CrB-type strontium monosilicide (Cmcm) (gap: HSE06, wavelength: 260, period: 100, width: 30, height: 150) was studied in r2SCAN, with independent particles, where its n$_{film}$(260 nm) equals 1.81 and its extinction coefficient k of the film at 260 nm equals 2.23.